PBE run on AlC6 (P6/mmm) finished: formation energy from the elements = 0.2 eV atom⁻¹
HSE06@PBE run on Cd3F2Br2Cl2 (Fmmm), +0.5% [001] uniaxial strain finished: calculated band gap Eg = 3.3 eV
PBE+D3(BJ) run on SiGeN2F2 (Cmmm), P = 6 GPa finished: volumetric change = -5.398 %
PBEsol run on WC (P63mc) finished: volumetric mass density = 13.16 g/cc, mean distance to the closest neighbouring atom = 1.972 angstrom, a = 3.091 angstrom, lattice constant c = 5.973 angstrom, average distance from the C site to its 4 nearest neighbors = 2.033 angstrom; vs measured: WC (hexagonal, P-6m2): density = 15.6 g/cm³